The reaction N-H* + MoCl5 → N-MoCl4* + HCl at a full inhibitor layer of 1,2,4-triazole (bound by triazole + NH2* → C2H2N3* + NH3; 3.4 per nm²), less one molecule per cell, on NH2/NH-terminated amorphous Si3N4 (4.3 NH2/nm², 4.3 NH/nm²) (surface cell area 1.16 nm²) was studied in r2SCAN+rVV10 (remark: an unconfirmed saddle; one patch of a glass that a learned potential made; the slab has a lower form), where its TS bond length of the reacting Mo–N pair equals 1.97 Å, its reacting N-H distance at the transition state (shorter of two) equals 1.79 Å, its longer active N-H distance in the transition state equals 2.99 Å, its TS bond length of the reacting Mo–Cl pair equals 3.14 Å and its TS bond length of the reacting H–Cl pair equals 1.33 Å.